Simulation summary

With r2SCAN+rVV10, we obtain for a free-standing (100) film of 6 cation layers cut from polar orthorhombic (Pca21) Hf0.5Zr0.5O2 (polar axis c, Hf and Zr in alternate planes, 1×2 cell, bare, doped with 1 Ta for Hf and 1 N for O per 51 Å² cell, dopants in the middle layers) (remark: not checked against measurements; the doped film is only metastable) a mean change on doping in the bond vectors of cation layer 1 (counted from the face with the higher vacuum level before doping) of 0.03 Å, a mean change on doping in the bond vectors of cation layer 2 (counted from the face with the higher vacuum level before doping) of 0.05 Å, a mean change on doping in the bond vectors of cation layer 3 (counted from the face with the higher vacuum level before doping) of 0.08 Å, a mean change on doping in the bond vectors of cation layer 4 (counted from the face with the higher vacuum level before doping) of 0.05 Å, a mean change on doping in the bond vectors of cation layer 5 (counted from the face with the higher vacuum level before doping) of 0.02 Å and a mean change on doping in the bond vectors of cation layer 6 (counted from the face with the higher vacuum level before doping) of 0.01 Å.

Calculations on a wurtzite-type Zn0.67Mg0.33O(0001) capacitor with Si-terminated NiSi2(111) electrodes at zero bias (8 cation planes, zigzag-chain ordering, coherently strained CaF2-structure NiSi2, abrupt single-domain) with PBEsol with a finer k-mesh on r2SCAN+rVV10 geometries (remark: the same calculation in r2SCAN+rVV10 missed its lab check; carriers spilled into the film in r2SCAN+rVV10, so barriers and fields reflect a pinned band edge, not the interface; includes any change in the interface's bonding) yield a change in the electron barrier on polarization switching (pointing away from the electrode minus toward it) of 0.04 eV.

Calculations on the Ta_Ti defect in rhombohedral barium metatitanate with hybrid DFT (HSE06) (remark: this method missed its lab check on levels) yield an emission width at 300 K (hole capture at charge 0) of 0.64 eV.

Calculations on a nearest-neighbor Te_Si–Te_Si pair in elemental silicon (net spin moment: 0 μB for charge +2, 1 μB for charge +1) with DFT (r2SCAN) (remark: it has rearranged away from the named sites; depends on the cell's size) yield a mass-weighted displacement ΔQ between the charge states (+2/+1) of 1.06 amu^½ Å and a largest displacement of an atom between the charge states (+2/+1) of 0.08 Å.

Calculations on Ti48Al12N40 as a non-crystalline solid (melted and then quenched) with LDA on PBEsol geometries (remark: a learned potential made the glass) yield a density of states at the Fermi level of 0.52 states/(eV atom).

With CCSD(T)//ωB97X-D3(BJ), we obtain for the gas-phase dissociative ionization e⁻ + S(OEt)2 → S(OEt)⁺ + OEt + 2 e⁻ (remark: not checked against measurements; a structure keeps a stray imaginary mode) a thermochemical threshold energy at 0 K of 11.45 eV.

With DFT (r2SCAN), we obtain for an O atom (bonded to 4 In; 2.87 Å from the defect) at interstitial H (charge +1; as a hydroxyl; nearest metals In at 2.6 Å, In at 2.6 Å, In at 2.6 Å, In at 2.8 Å and In at 3.2 Å) in amorphous In-Ga mixed oxide with a molar In-to-Ga ratio of 3:1 (remark: such values missed their lab check; a learned potential made the glass; includes a lasting rearrangement of the glass) a quadrupole coupling C_Q of ¹⁷O of -2.82 MHz and a field-gradient asymmetry η of 0.37.

Calculations on a Zn atom (neighbours O at 1.96 and 1.97 Å; H at 1.64 Å; nearest metal Zn at 2.73 Å; 1.47 Å from the defect) at an O vacancy with one H 2.3 Å away (charge -1; as H on metal; the missing O was bonded to 1 In and 2 Zn; the metals nearest to the vacant site are Zn at 1.5 Å, Zn at 1.6 Å, In at 1.8 Å, In at 3.0 Å and In at 3.7 Å) in amorphous In-Zn oxide (In:Zn = 5:1) with DFT (r2SCAN) (remark: such values missed their lab check; a learned potential made the glass; it may ionize in a larger cell; metals trap two of the electrons, and in HSE06 such forms are almost never as stable as charge +1) yield a quadrupole coupling C_Q of ⁶⁷Zn of 8.5 MHz and a field-gradient asymmetry η of 0.82.

With r2SCAN+rVV10, we obtain for a single C adatom on Ir(100) a distance to the nearest Ir atom (at the easiest hop's saddle) of 1.84 Å, a height above the clean surface's outermost atom (at the easiest hop's saddle) of 1.18 Å, a Bader charge (at the easiest hop's saddle) of -0.39 e and a magnitude of its Hirshfeld spin moment (at the easiest hop's saddle) of 0.00 μB.

Calculations on an extra Y atom in organosilicate glass (SiCOH) with CH2 as a quarter of its bridges (charge +1, mean over cells) with r2SCAN+rVV10 on r2SCAN geometries (remark: not checked against measurements; the glass is a bond-switching model; a lower path may be missing) yield a barrier to migrate 10 Å from its lowest site of 3.24 eV.

Calculations on the gas-phase ion-pair formation e⁻ + MoCl2(NCMe)2 → MoCl(NCMe)2⁺ (rearranged) + Cl⁻ + e⁻ (NCMe: acetonitrile) with ωB97M-V//ωB97X-D3(BJ) (remark: not checked against measurements) yield a thermochemical threshold energy at 0 K of 6.07 eV.

Calculations on an extra Ir atom in phosphosilicate glass with one P to eight Si (charge -1, mean over cells' lowest sites) with DFT (r2SCAN) (remark: this method missed its lab check; the glass is a bond-switching model) yield a distance from Ir to its nearest atom of 2.01 Å.

Calculations on the band of the O-H stretch of hydrogen-bonded OH bonded to Si (2 modes per cell) at the reacting site before the step B-O-H* + HfCl4 → B-O-HfCl3* + HCl (earlier: BCl3 binds at O-H and loses Cl as HCl, then H2O replaces the grafted group's Cl with OH, releasing HCl (twice)) on α-cristobalite SiO2(101) surface with 4.9 single silanol groups per nm² (1.6 nm² per periodic cell) with r2SCAN+rVV10 (remark: not checked against measurements) yield an infrared intensity (per cell, field normal to the surface) of 150 km/mol.

Calculations on the reaction Si-O + H2S → Si-SH + H-O of one molecule with one Si-O bond in low-k organosilicate glass (SiCOH) with a 1:1 CH3:Si ratio (Si22C22O33H66 supercell) (at one 1.65 Å bond picked for a low product, with the attacked Si bonded to 3 O and 1 C, and the leaving O to 2 Si at an angle of 128° to the bond, at the transition state) with r2SCAN+rVV10 (remark: the glass is a bond-switching model) yield a Bader charge of the attacked Si of 2.96 e, a Bader charge of the leaving O of -1.50 e, a Bader charge of the molecule's S of -0.53 e and a Bader charge of the transferred H of 0.61 e.

With rev-vdW-DF2, we obtain for CH3CHOH adsorbed on the (0001) face of ruthenium after preadsorption of 1.9 C5H4CH3 groups per nm² (slab cell with a surface area of 1.59 nm²) (remark: this method missed its lab check on clean surfaces; the clean surface's cell may differ in width) a change in adsorption energy from the clean surface (positive if weaker) of 0.16 eV.

Calculations on a Ga atom (bonded to 5 O; 3.96 Å from the defect) at an O vacancy (charge 0; the missing O was bonded to 4 Zn; nearest metals Zn at 1.8 Å, Zn at 1.8 Å, Zn at 1.9 Å, Zn at 3.0 Å and Ga at 3.3 Å) in amorphous Ga-Zn mixed oxide with a molar Ga-to-Zn ratio of 1:1 with HSE06 on r2SCAN geometries (remark: such values missed their lab check; a learned potential made the glass) yield a quadrupole coupling C_Q of ⁷¹Ga of 25.6 MHz.

Calculations on splitting of Pt(CH2)(CH3)(CO)2* into co-products Pt(CH3)(CO)2* and CH2* on the (111) face of platinum with harmonic transition-state theory on r2SCAN+rVV10//rev-vdW-DF2 (remark: the same calculation in rev-vdW-DF2 missed its lab check on barriers; a ligand is bound by another atom than usual; the barrier may be far too high, as the path may not begin at the reactant's lowest pose) yield a log10 of the backward rate constant in s⁻¹ (300 °C, per site at unit coverages) of 7.4.

With DD-r2SCAN, we obtain for a nearest-neighbor Si_C–Vac_C pair in 4H-carborundum (hexagonal and quasi-cubic C sites, net spin 1 μB at charge +1 and 0 μB at charge 0, metastable configuration at charge +1) (remark: from an extrapolated curve; such barriers missed their lab check, and real ones can be far lower) a classical capture barrier from the configuration-coordinate curves (hole capture at charge 0) of 0.65 eV.

Calculations on [Ru(NH3)5(H2O)2]⁴⁺ in aqueous solution (monocapped trigonal prismatic, singlet) with ωB97M-V/SMD//B3LYP-D4 with no outer waters yield a lowest Wiberg bond order from Ru to ammonia of 0.49, a highest Wiberg bond order from Ru to ammonia of 0.61, a lowest Wiberg bond order from Ru to water of 0.30 and a highest Wiberg bond order from Ru to water of 0.35.

With DFT (r2SCAN), we obtain for Cd_Al substitutional defect at a 30° Shockley partial with Al core in aluminium antimonide (No. 216) (Burgers vector 1/6⟨112⟩, line along ⟨110⟩, glide plane (111), core structure: glide set, with its core atoms paired along the line, one defect per 17.5 Å of line) a distance from Cd to its nearest atom (in the bulk, charge -1) of 2.77 Å and a Löwdin charge of Cd (in the bulk, charge -1) of 1.20 e.

Calculations on the Mn_Al defect in rhombohedral lanthanum aluminium oxide (No. 167) (lowest-energy configuration for each charge state) with hybrid DFT (HSE06) (remark: rough, as the host's stress is far from linear; the supercell may bias an open shell's anisotropy; not checked against measurements) yield a slope of the formation energy with tensile biaxial strain in the (001) plane (charge 0) of -123 meV/%, a slope of the formation energy with tensile strain under uniaxial stress along [100] (charge 0, minimum over orientations) of -39 meV/% and a slope of the formation energy with tensile strain under uniaxial stress along [100] (charge 0, maximum over orientations) of -14 meV/%.

With PBEsol ΔSCF on r2SCAN+rVV10 geometries, we obtain for a surface Cu atom (bonded to 9 Cu, and to N of the adsorbate; 0.1 Å above the adsorbate-free surface's top heavy atom) beside intact adsorbed SiH3(NEt2) on pristine Cu(111) (adsorbed at an areal density of 1.14/nm²) (remark: its lab check passed, but had no case like this) a core-level Cu 2p3/2 binding energy (from the Fermi level, calibrated to one measured line) of 932.61 eV and a core-level Cu 2p3/2 binding-energy shift (relative to the substrate's own line) of -0.20 eV.

Calculations on Cl substituting for Mo at the coincidence interface of tetragonal MoSi2(110) with N-terminated WC-type TaN(0001) (one solute atom per 0.71 nm², matched at 4:9 surface cells, rotated by 0.1°, TaN strained by 2.8% and 2.5%) with DFT (r2SCAN) (remark: this method missed its lab check; an idealized interface, with no sites tried inside the TaN; may depend strongly on the coverage; the fracture surfaces are metastable; the host has moments that may be an artifact) yield a Rice-Wang change in the work of separation per solute atom (negative if embrittling) (solute on the MoSi2 fracture surface) of -4.53 eV and a change in the work of separation per area (solute on the MoSi2 fracture surface) of -1.03 J/m².

Calculations on the Vac_Se defect in zinc monoselenide (net spin moment: 1 μB for charge +1, 0 μB for charge 0) with HISS (remark: one charge is never the lowest (negative U); one vibration describes it poorly; such values missed their lab check) yield a Huang Rhys factor (charge +1, from the geometry of charge 0) of 170, an effective phonon energy (charge +1, along the +1/0 configuration coordinate) of 8 meV, a Huang Rhys factor (charge 0, from the geometry of charge +1) of 98, an effective phonon energy (charge 0, along the +1/0 configuration coordinate) of 12 meV and an emission width at 0 K (electron capture at charge +1) of 0.19 eV.